DFT results

| Crystal | Case | Theory | Remark | Result |
|---|---|---|---|---|
| sublimation Al2(C6H12NO)2(Me)4(s) → Al2(C6H12NO)2(Me)4(g) (C6H12NO has SMILES CC([O-])=NC(C)(C)C) | molecular crystal, space group C2 | r2SCAN-D4//rev-vdW-DF2 | the same calculation in rev-vdW-DF2 missed its lab check on differences between like compounds | static sublimation energy (no vibrations) 122.4 kJ/mol; sublimation enthalpy at 298 K 116.7 kJ/mol; D4 dispersion part of the static sublimation energy 78.1 kJ/mol |
| organosilicate glass (SiCOH) with one methyl group to three Si (modelled as Si30C10O55H30) | reaction Si-O + H2 → Si-H + H-O of one molecule with one Si-O bond, lowest found in a search over such bonds | PBE0-D3(BJ) on r2SCAN+rVV10 geometries | barely checked against measurements; the glass is a bond-switching model; probably about 0.2 eV too low, to judge by coupled cluster on molecules | transition-state energy (relative to the free gas and the empty glass) 2.05 eV |
| pristine RuAl(110) | C atom (bonded to 3 H and N; one of 6 alike) of intact adsorbed ZrCp(NMe2)3, θ = 1.00 nm⁻² | RPBE ΔSCF on r2SCAN+rVV10 geometries | its lab check passed, but had no case like this | core-level C 1s binding energy (from the Fermi level, calibrated to one measured line) 285.47 eV |
| one additional Cl atom incorporated in an amorphous MoN matrix | ensemble average over cells, no zero-point contribution | PBEsol on rescaled r2SCAN geometries | not checked against measurements; a site's energy may be too low, if the glass itself settled; a most stable site has a host atom moved to another place, and a lower one may have been missed; the glass itself settled at a site, which makes this unsure; a learned potential made the glass | solution energy at the most stable site (per atom, from Cl2 gas) -1.03 eV |
| a free-standing (111) film of 8 cation layers cut from monoclinic (P21/c) HfO2 | with 4 × (O replaced by 2 F) on each face per 49 Å² cell | one-shot HSE06 on r2SCAN+rVV10 orbitals and geometries | not checked against measurements | surface energy (mean of both faces, relative to the crystal and free HF and H2O at 0 K) -0.7 J/m2; energy relative to the bulk monoclinic (P21/c) phase and free HF and H2O at 0 K -127.5 meV per cation; energy change from the bare film (per O replaced by 2 F, taking up HF and giving off H2O, negative if favorable) -1.534 eV; change in ionisation energy from the bare film (from the bulk band edge, mean of both faces) 2.56 eV |
| a-WO3 surface (4.1 OH nm⁻²) representing the native oxide of tungsten | reaction O-H* + Hf(NMe2)4 → O-Hf(NMe2)3* + HNMe2 (Hf(NMe2)4 = tetrakis(dimethylamido)hafnium) at a full inhibitor layer of trimethoxy(propyl)silane (bound by Si(nPr)(OMe)3 + H* → SiC5H13O2* + CH4O; 2.0 per nm²), less one molecule per cell,, lateral cell area 1.46 nm², under 10 Pa of gas | transition-state theory on HSE06-D3(BJ)//r2SCAN+rVV10 | not checked against measurements; from a constrained structure, not a true saddle; one patch of a glass that a learned potential made; with estimated vibrations | Arrhenius activation energy of the reaction from the adsorbed state (250 °C) 0.22 eV; log10 of the rate constant of the reaction from the adsorbed state in s⁻¹ (250 °C) 7.8; log10 of the reverse rate constant in s⁻¹ (250 °C) 2.1; log10 of the reaction probability per collision (250 °C) -1.5 |
| the gas-phase dissociative electron attachment e⁻ + ZrEtCl → ZrCl + C2H5⁻ | - | PBE0-D3(BJ)//ωB97X-D3(BJ) | not checked against measurements; a ground state's spin is unsure | thermochemical threshold energy at 0 K 3.28 eV |
| t-Hf0.5Zr0.5O2 (110) slab in vacuum (P42/nmc, 4 cation layers) | planes indexed in a 3.6 × 3.6 × 5.2 Å lattice, alternating hafnium and zirconium planes, 2 F replacing oxygen at each of 2 site(s) per 26 Å² per face | r2SCAN+rVV10 | not checked against measurements; the film left that phase as it relaxed, and what it became depends on the search | mean bond length in cation layer 1 (counted from the surface, mean of both faces) 2.082 Å; mean bond length in cation layer 2 (counted from the surface, mean of both faces) 2.117 Å |
| Hf-doped Σ5 (310)[001] symmetric tilt grain boundary of bcc Mo | Mo substitutional site, 1.2 Å off the boundary plane, 1 solute/0.78 nm² | DFT-r2SCAN | this method missed its lab check | segregation energy from a substitutional site in bulk Mo (negative if bound) 0.03 eV |
| wurtzite Al0.75Sc0.25N with 16.7% Y on the cation sublattice | (0001) epitaxial film, -3% biaxial strain, alloy modeled by one Al28Sc12Y8N48 SQS | DFT-PBEsol | the same calculation in r2SCAN+rVV10 missed its lab check | electromechanical coupling kt² 11.0 % |
| crystalline InAs (F-43m) containing 6.25 Si_As impurities per hundred As sites (1.1×10²¹ cm⁻³) | ordered doping with neutral centers, lattice parameters constrained to undoped r2SCAN+rVV10 values, excluding spin-orbit coupling | HSE06 on r2SCAN geometries | not checked against measurements | number of free holes per dopant 1; theoretical band gap of the undoped host 0.377 eV |
| gas-phase formation of Rh(NH2NH)(PF3)2 and HCl from RhCl(PF3)2 and N2H4 by protonolysis | - | CCSD(T)//ωB97X-D3(BJ) | the same calculation in ωB97M-V missed its lab check on transition metals' reaction enthalpies | reaction enthalpy at 298 K -15.5 kJ/mol |
| zinc monoxide | Cu-on-Zn substitution complexed with a vacancy on the Zn sublattice, charge 0, spin 3/2, about C1 symmetry, nucleus: Zn with 4 O at 1.94 to 2.00 Å, 5.63 Å from the atom with the most spin | DFT-HSE06 | sensitive to the k-mesh; the isotropic part lacks core polarization | principal ⁶⁷Zn hyperfine value (smallest in size) -5.21 MHz; principal ⁶⁷Zn hyperfine value (middle in size) -5.66 MHz; principal ⁶⁷Zn hyperfine value (largest in size) -7.10 MHz |
| the gas-phase dissociative electron attachment e⁻ + ZnCl(NiPr2) → ZnCl + NiPr2⁻ | - | B2GP-PLYP-D3(BJ)//ωB97X-D3(BJ) | not checked against measurements | thermochemical threshold energy at 0 K 2.33 eV |
| a vacancy of S beside a vacancy of S in the same plane in free-standing monolayer 1T-PtS2 | - | r2SCAN+rVV10 + SOC | such values missed their lab check | transition level above valence band (+1/0) 0.27 eV; transition level below conduction band (+1/0) 1.75 eV; transition level relative to the vacuum level (+1/0) -6.33 eV; transition level above valence band (0/-1) 1.78 eV; transition level below conduction band (0/-1) 0.23 eV; transition level relative to the vacuum level (0/-1) -4.82 eV |
| Ru(0001) (clean surface) | reaction [C6H17N2Si]* + TiCl4 → Cl* + [C6H17N2Si]TiCl3* at a full inhibitor layer of bis(dimethylamino)dimethylsilane (bound by SiMe2(NMe2)2 → SiC6H17N2* + ½ H2; 1.9 per nm²), lateral cell area: 1.57 nm² | rev-vdW-DF2//r2SCAN+rVV10 | not checked against measurements; from a constrained structure, not a true saddle | transition-state energy (relative to the separated reactants) -0.32 eV |